DFT results

crystal	space group	method	r.m.s. velocity on the Fermi surface [10⁵ m/s]	a-axis plasma frequency [eV]	plasma frequency for light polarized along b [eV]	plasma frequency along the c axis [eV]
Na3Ba2Si2	Cmmm	r²SCAN	5.47	4.28	1.50	3.46
Zr3Cu4Si2	P-62m	r²SCAN	2.57	2.03	2.03	2.30